r²SCAN+rVV10 run on CuNb2S5O (P1), +4.5% uniaxial strain along [010] finished: calculated energy band gap = 0.00 eV
sX-LDA run on RhAcH6 (R-3m), under biaxial strain of -1% in the (0001) plane finished: mean atomic volume = 9.5 Å^3/atom
DFT-r2SCAN run on ordered Hf0.25Zr0.75C (I4/mmm) finished: calculated density = 8.033 g cm⁻³, mean nearest-neighbour distance = 2.341 angstrom, cell parameter a = 4.694 angstrom, lattice parameter c = 9.386 angstrom, mean C-site bond distance (CN = 2) = 2.343 angstrom
PBEsol+DMFT run on Cd3Mn3S2Se4 (P-3m1) (remark: not the ground state) finished: largest screened d-shell local moment in the paramagnetic phase = 4.418 μ_B, largest instantaneous d-shell magnetic moment = 4.468 μ_B
MACE-MPA-0 (machine-learned potential) run on KP3 (I4/mcm) finished: formation enthalpy = 0.20 eV per atom
DFT-r2SCAN run on V2HfSrO8 (C2/m) finished: cell parameter a = 8.737 angstrom, b-axis length = 5.732 angstrom, lattice parameter c = 7.344 angstrom, calculated density = 4.480 g cm⁻³, mean nearest-neighbour distance = 1.800 angstrom, conventional-cell β = 91.17 degrees
DFT (LDA) run on LaRbO2 (P6_3/mmc) finished: calculated energy band gap = 3.35 eV
DFT-HSE06 run on TiZnLu2O6 (R-3) finished: mean atomic volume = 11.7 Å^3/atom
HISS run on Al2ZrZn3Ir6 (Immm) finished: calculated energy band gap = 0.00 eV
DFT-r2SCAN run on Ta2P3 (P-6m2) finished: density of states N(E) averaged over approximately EF ± 0.2 eV = 0.612 states/eV per atom
DFT-PBEsol run on ZnRb2GeTe4 (I-42m) finished: hole eff. mass (directional harmonic avg.) = 0.642 mₑ, Hill-averaged shear modulus GH = 9.64 GPa, Hill-averaged Young's modulus = 24.78 GPa, C11 = 32.51 GPa, C12 = 12.65 GPa
DFT-r2SCAN run on hexagonal WC (P-6m2), +3% biaxial strain in the (11-20) plane, other dimensions held finished: density of states N(E) averaged over approximately EF ± 0.2 eV = 0.124 states/eV per atom, elastic strain energy = 56.41 meV atom⁻¹, half-trace of the in-plane stress tensor (compression negative) = 27.10 GPa
PET-OMat-S+D3(BJ) (machine-learned potential) run on AlIn2GaTe2SeS (Cm) finished: K0 = 25 GPa
DFT-r2SCAN run on La2O3 (R-3) finished: calculated density = 5.754 g cm⁻³, mean nearest-neighbour distance = 2.381 angstrom, cell parameter a = 6.266 angstrom, lattice parameter c = 16.59 angstrom, min. NN distance for La = 2.367 angstrom [expt.: La2O3 (P-3m1): density 6.58 g/cm³]
DFT-PBEsol run on Al2CuAgTe4 (I-42m) (remark: doubtful) finished: static k value = 11.7
GFN1-xTB (tight binding) run on ordered Ga0.6Al0.4As0.8Sb0.2 (R3m) finished: mean atomic volume = 23.9 Å^3/atom